At the revPBE level, BaCaCd4Sb4 [P2/m] (+4.5% uniaxial strain along [010], other dimensions held) (remark: doubtful) shows an average DOS within approximately ±0.2 eV of the Fermi level of 0.035 states/eV per atom.
According to DFT (LDA), MoReP2 [P-3m1] has an average DOS within approximately ±0.2 eV of the Fermi level of 0.444 states/eV per atom.
According to rev-vdW-DF2, PbReS2Se2 [P3m1, No. 156] (external pressure of 6 GPa) has an average DOS within approximately ±0.2 eV of the Fermi level of 0.880 states/eV per atom.
At the SCAN level, SrInVO4 [I4mm, No. 107] (remark: doubtful: a missing or small moment may come from starting with too little spin, or none) shows an average DOS within approximately ±0.2 eV of the Fermi level of 0.225 states/eV per atom.
According to RPBE, AuAgMg2 [Fm-3m, No. 225] has an average DOS within approximately ±0.2 eV of the Fermi level of 0.279 states/eV per atom and an average vF of 12.45 10⁵ m/s.
At the DFT-PBEsol level, WMo2 [P-3m1, No. 164] shows an average DOS within approximately ±0.2 eV of the Fermi level of 0.555 states/eV per atom and an average vF of 7.614 10⁵ m/s.
At the vdW-DF-cx level, body-centered cubic Nb shows an average DOS within approximately ±0.2 eV of the Fermi level of 1.507 states/eV per atom and an average vF of 5.612 10⁵ m/s.
At the rVV10 level, TiW2VSi4 [Pmm2] shows an average DOS within approximately ±0.2 eV of the Fermi level of 0.557 states/eV per atom.
According to WC, InNaO [P4/mmm, No. 123] has an average DOS within approximately ±0.2 eV of the Fermi level of 0.214 states/eV per atom and an average vF of 5.465 10⁵ m/s.
According to DFT-PBE, Sr2TiMnO6 [P4/mmm, No. 123] (uniaxial strain ε = +2% along [100]) (remark: not the ground state; doubtful) has an average DOS within approximately ±0.2 eV of the Fermi level of 0.064 states/eV per atom and a spin polarisation of the electronic states near the Fermi level of 98.88 %.
At the DFT (LDA) level, VSnS2Se2 [P3m1, No. 156] (+1.6% (0001) biaxial strain) shows an average DOS within approximately ±0.2 eV of the Fermi level of 0.473 states/eV per atom, a spin polarisation of the electronic states near the Fermi level of 76.23 %, a maximum site-projected spin moment of 1.142 μ_B, an energy relative to the unstrained structure of 4.309 meV per atom and an average of the two in-plane principal stresses (tension taken as positive) of 1.912 GPa.
At the LDA (VWN) level, HfTa2C3 [I4/mmm, No. 139] (uniaxial strain ε = +1.6% along [100]) shows an average DOS within approximately ±0.2 eV of the Fermi level of 0.292 states/eV per atom.
At the PW91 level, VNbCB [R3m, No. 160] (+3% [0001] uniaxial strain, lateral dimensions fixed) shows an average DOS within approximately ±0.2 eV of the Fermi level of 0.515 states/eV per atom, an average vF of 3.440 10⁵ m/s, an energy relative to the unstrained structure of 11.83 meV per atom and a uniaxial stress σ (positive in tension) of 11.81 GPa.
According to RPBE, PbNi3SnS2 [R-3m] (-1.2% biaxial strain in the (0001) plane) has an average DOS within approximately ±0.2 eV of the Fermi level of 0.512 states/eV per atom, an energy relative to the unstrained structure of 1.331 meV per atom and an average of the two in-plane principal stresses (tension taken as positive) of -0.983 GPa.
At the BLYP level, Ti2Nb2VN5 [I4mm, No. 107] (+2% (100) biaxial strain) shows an average DOS within approximately ±0.2 eV of the Fermi level of 0.582 states/eV per atom and an average of the two in-plane principal stresses (tension taken as positive) of 8.190 GPa.
According to PBE+D3(BJ), TaSSe [P63mc, No. 186] (in the unit cell of ReSSe) has an average DOS within approximately ±0.2 eV of the Fermi level of 1.065 states/eV per atom.
At the rev-vdW-DF2 level, HfReS2Se2 [P3m1] (+1.5% biaxial strain in the (0001) plane) shows an average DOS within approximately ±0.2 eV of the Fermi level of 0.502 states/eV per atom, an energy relative to the unstrained structure of 5.979 meV per atom and an average of the two in-plane principal stresses (tension taken as positive) of 3.164 GPa.
At the DFT (LDA) level, ScTiH4 [R-3m, No. 166] shows an average DOS within approximately ±0.2 eV of the Fermi level of 0.339 states/eV per atom.
At the DFT-PBEsol level, Pt2PdNiSi4 [Pm, No. 6] ((100)-plane biaxial strain: +2.4%, cell clamped out of plane) shows an average DOS within approximately ±0.2 eV of the Fermi level of 0.329 states/eV per atom.
At the PW91 level, RuPt3GeSi3 [Pm, No. 6] shows an average DOS within approximately ±0.2 eV of the Fermi level of 0.218 states/eV per atom.
At the DFT-PBEsol level, CsCl-type RuSi [Pm-3m] shows an average DOS within approximately ±0.2 eV of the Fermi level of 0.117 states/eV per atom, a Hill shear modulus of 117.7 GPa, a Young's modulus (Voigt–Reuss–Hill average) of 309.3 GPa, an E − E(P213) of -10.45 meV per atom, a Poisson's ratio (Hill) of 0.313 and a polycrystalline longitudinal sound velocity of 7.074 km/s.
At the DFT-PBE level, HfWC2 [R-3m, No. 166] (uniaxial strain ε = -1% along [1-100]) shows an average DOS within approximately ±0.2 eV of the Fermi level of 0.279 states/eV per atom, an average vF of 6.101 10⁵ m/s, an energy relative to the unstrained structure of 1.739 meV per atom and a uniaxial stress σ (positive in tension) of -4.863 GPa.
At the optB88-vdW level, W2Si [I4/mcm, No. 140] shows an average DOS within approximately ±0.2 eV of the Fermi level of 0.582 states/eV per atom.
At the DFT-PBE level, AgSnAs [P42/mmc] (on the lattice of AgPbAs) shows an average DOS within approximately ±0.2 eV of the Fermi level of 0.308 states/eV per atom.